DFT results

Formula	Space group	Functional	Result
Li₃Pd₂H₄	I4/mmm	r2SCAN	shear modulus 40 GPa; Young's modulus 102 GPa
Nb3Fe5Co3Al	P3m1	r2SCAN	density 8.05 g/cm³; energy above competing phases 118 meV/atom; cohesive energy 5.13 eV/atom; states at Fermi level 0.95 per eV per atom